According to r2SCAN meta-GGA, a Te_O center in monoclinic HfO2 (space group P2_1/c) (O site type: 4 × Hf at mean 2.20 Å, spin polarization 1 μB at q = +3 and 0 μB at q = +2, metastable minimum used for q = +2) (remark: it has rearranged away from the named sites; one charge is never the lowest (negative U); such barriers missed their lab check, and real ones can be far lower) has an E_b (Marcus), electron capture, q = +3 of 0.67 eV.

At the DD-r2SCAN level, a nearest-neighbor V_C–V_C pair in 4H-SiC (at the h site of C and the k site of C, spin moment 1 μB in charge state +3 and 0 μB in charge state +2) (remark: the pair isn't bound at some charges; other motions may carry the capture; one vibration describes it poorly; such barriers missed their lab check, and real ones can be far lower) shows an E_b (Marcus), electron capture, q = +3 of 1.91 eV.

At the DD-r2SCAN level, a V_Al center in corundum (Al2O3) (total magnetization (μB): 1 for q = -2, 0 for q = -3) (remark: such barriers missed their lab check, and real ones can be far lower) shows a non-radiative hole-capture barrier by Marcus theory, starting from charge state -3 of 0.27 eV.

According to DD-r2SCAN, Hg on Si's site in alpha-quartz SiO2 (space group P3221) (net spin 0 μB at charge 0 and 1 μB at charge -1, in a metastable form at charge -1) (remark: a lower electronic state was found; the carrier changes its orbital on the way; one vibration describes it poorly; such barriers missed their lab check, and real ones can be far lower) has an E_b (Marcus), electron capture, q = 0 of 0.08 eV.

At the r2SCAN meta-GGA level, a H_i center in beta-Si3N4 (total magnetization (μB): 1 for q = 0, 0 for q = -1, metastable minimum for q = -1) (remark: one charge is never the lowest (negative U); other motions may carry the capture; one vibration describes it poorly; such barriers missed their lab check, and real ones can be far lower) shows an E_b (Marcus), electron capture, q = 0 of 0.15 eV.

According to r2SCAN meta-GGA, interstitial Ca in diamond cubic Si (space group Fd-3m) (net spin 0 μB at charge +2 and 1 μB at charge +1) (remark: other motions may carry the capture; the carrier changes its orbital on the way; depends on the cell's size; such barriers missed their lab check, and real ones can be far lower) has an E_b (Marcus), electron capture, q = +2 of 0.83 eV.

According to HSE06 hybrid DFT, Rh on Zr's site in monoclinic ZrO2 (space group P21/c) (net spin 1 μB at charge -4 and 0 μB at charge -5, in a metastable form at charge -5) (remark: one charge is never the lowest (negative U); it has rearranged away from the named sites; a lower electronic state was found; one vibration describes it poorly; the host also self-traps holes; such barriers missed their lab check, and real ones can be far lower) has a non-radiative hole-capture barrier by Marcus theory, starting from charge state -5 of 1.94 eV.

According to HISS, a B_Ga center in gallium nitride GaN (total magnetization (μB): 1 for q = +1, 0 for q = 0) (remark: other motions may carry the capture; from an extrapolated curve; such barriers missed their lab check, and real ones can be far lower) has an E_b (Marcus), electron capture, q = +1 of 0.50 eV.